Computed values

When the initial uptake of tricarbonyl(trimethylenemethane)ruthenium after the inhibitor bis(dimethylamino)dimethylsilane (100 Pa; a layer with a one-molecule gap in each cell wherever it stays) on bare Ru(0001) versus β-Si3N4(0001) with 6.0 OH and 6.0 NH per nm² (precursor at 10 Pa) is calculated with transition-state theory on r²SCAN+rVV10 (no better than guessing on published processes) (remark: this method missed its lab check on sticking probabilities; first steps on ideal surfaces, not a film's selectivity; the slab has a lower form; this approach missed its lab check on selectivity; uptake on Ru(0001) may be too high), the decimal log of the ratio of uptake rates on Ru(0001) and on OH-terminated Si₃N₄ at 150 °C is 14.5.